First-principles data

r²SCAN+D3(BJ) run on ZnIn2S4 [Cm] finished: calculated VBM–CBM gap = 0.52 eV; vs measured: ZnIn2S4 (phase not stated): band gap = 2.2 eV
DFT-r2SCAN run on monoclinic LaY₂In₃Se₆ [C2/m] finished: mean atomic volume = 29.7 A^3/atom
BEEF-vdW run on monoclinic Ti₄CoPt₃Si₄ [Pm], neutral Ti_{Pt} center (site 3 of 3), 24 atoms/cell finished: D(E) averaged from about 0.4 eV below to about 0.4 eV above E_F = 0.661 states/eV per atom
DFT-r2SCAN run on tetragonal LaLuCu₂O₂Se₂ [P4mm], neutral Cu_{Lu} center, pure-element reservoirs, 32-atom supercell finished: formation enthalpy = 7.28 eV
DFT-PBEsol run on Li5Sc3 [Cmmm] finished: formation energy = 0.23 eV/atom
WC run on Hf4C3Ge [P63/mmc] finished: D(E) averaged from about 0.4 eV below to about 0.4 eV above E_F = 0.210 states/eV per atom
HSE06+D3(BJ) run on Hf3TaS2TeSe5 [Pm] finished: D(E) averaged from about 0.4 eV below to about 0.4 eV above E_F = 0.237 states/eV per atom, ΔE_mix vs. P2/m Hf₃TaS₂Se₆ and P2/m Hf₃TaS₂Te₆ = 12.65 meV atom⁻¹
SCAN+rVV10 run on (100) tetragonal SrHg₂In₂ surface [I4/mmm], 6.9 Å thick film finished: work function = 3.81 eV
SevenNet-0 (machine-learned potential) run on monoclinic VNbO₄ [C2/c] finished: mean atomic volume = 11.2 A^3/atom
MACE-MPA-0+D3(BJ) (machine-learned potential) run on trigonal KCaSbI₆ [P312] finished: formation energy = -1.35 eV/atom
TM run on trigonal AuIn₂ [P31m] finished: D(E) averaged from about 0.4 eV below to about 0.4 eV above E_F = 0.414 states/eV per atom
r²SCAN+rVV10 run on Ga2AlBAs4 [Cm] finished: electron effective mass m* = 0.28 mₑ
r²SCAN+rVV10 run on monoclinic MoVPt₂Se₈ [P2], neutral v_{Se} center (site 2 of 4), pure-element reservoirs, 24-atom supercell finished: formation enthalpy = 1.44 eV
HSE12 run on Ba2AlSiP [P21/m], (010) surface, 13.0 Å film finished: calculated VBM–CBM gap = 0.87 eV
DFT-HSE06 run on Ir8Pt [I4/mmm], neutral Ir vacancy (next to 11 Ir and 1 Pt), 27-atom cell, Ir-rich (remark: doubtful: it includes the strain energy of another functional's geometry) finished: formation enthalpy = 2.03 eV
PET-OMat-S (machine-learned potential) run on orthorhombic Y₇Pd₂S₂ [Imm2] finished: formation energy = -1.01 eV/atom
rVV10 run on BaPb2I6 [R-3m], neutral I vacancy (site 3 of 3), 36-atom cell (remark: doubtful: the moment doesn't fit the electron count, so bands are partly filled on this k-mesh) finished: net spin magnetisation per cell = 0.556 μ_B, largest atomic spin magnetic moment = 0.038 μ_B
DFT-HSE06 run on LaNiCuSi2, (100) film, about 8 Å thick (on the ordered crystal's own axes), with Au for the outermost Cu finished: work function = 3.95 eV
DFT-PBEsol run on rhombohedral Mg₂InVO₆ [R3], neutral v_{In} center, 40 atoms/cell finished: calculated largest energy gap near the Fermi level = 1.397 eV, calculated gap between the highest occupied and lowest unoccupied levels = 0.110 eV
DFT-PBEsol run on Zn5Te2SSe2 [P1] finished: mean atomic volume = 23.7 A^3/atom
HSE03 run on trigonal zinc perrhenate [P3̄m1], atomically thin sheet, 2 ML finished: VBM depth below vacuum = 9.84 eV
SG4 run on (010) orthorhombic LaSc₂Ga₄ surface [Immm], 8.3 Å thick film finished: work function = 3.47 eV
DFT-PBEsol run on (112̄0) trigonal CsMnInCl₆ surface [P312], 9.8 Å thick film finished: largest atomic spin magnetic moment = 4.422 μ_B
HSEsol run on (010) orthorhombic Pd₂B surface [Pnnm], 7.6 Å thick film (remark: doubtful: it includes the strain energy of another functional's geometry) finished: surface energy γ = 1.85 J m⁻²